| Compound | Space group | Case | expt. | Theory | Remark | Theoretical bandgap energy [eV] |
|---|---|---|---|---|---|---|
| AcLaSe4Tl2 | P2/m, no. 10 | - | - | DD-PBE0 | - | 2.5 |
| CuSr2 | I4/mcm, no. 140 | (101) surface, 5.1 Å film | - | r2SCAN | - | 0.0 |
| HfMoGe | Pnma | (001) surface, 8.3 Å film | - | PBEsol | - | 0.0 |
| CsPo | P63/mmc, no. 194 | (11-20) surface, 12.4 Å film | - | HSEsol | - | 0.0 |
| PdCoIn4 | P4/mmm | - | - | HSE12s | - | 0.0 |
| AsHgP | R3m, no. 160 | (11-20) surface, 20.3 Å film | - | HSE06 | doubtful: the cells may differ in a second way, such as a distortion that only some of them made, so their differences needn't come from the stated change | 0.0 |
| AlMo2W | P42/mmc, no. 131 | - | - | r2SCAN | - | 0.0 |
| CuAl3 | R-3m | (11-20) surface, 4.2 Å film | - | MS-B86bl | - | 0.0 |
| Ba3PoSe2 | P-3m1, no. 164 | (10-10) surface, 12.3 Å film | - | r2SCAN+D3(BJ)-ATM | - | 1.4 |
| Al3Ti2Zn | Cmmm, no. 65 | - | - | HSE06 | - | 0.0 |
| AlCdIn6Mg8 | I4/mmm, no. 139 | - | - | r2SCAN | - | 0.0 |
| CuTi5 | Cmmm, no. 65 | - | - | HSE06 | - | 0.0 |
| Cr2W | - | (001) film, about 13 Å thick, with Mn for the outermost Cr | - | PBEsol | - | 0.0 |
| Li2Nb2SSe3 | P3m1, no. 156 | (11-20) surface, 8.6 Å film | - | r2SCAN | - | 0.2 |
| GaLiO6Pb2 | P-31m, no. 162 | - | - | r2SCAN | - | 0.0 |
| ilmenite magnesium metastannate | - | - | MgSnO3 (phase not stated): optical gap 3.38 eV (film, direct allowed, spray-deposited from 1:1 Mg:Sn solution, annealed at 500 C, Tauc plot) | HSE06 | - | 4.6 |